First-principles data

compound	symmetry	method	calculated bandgap [eV]
CoMnO2	P21/c	HSE06	1.93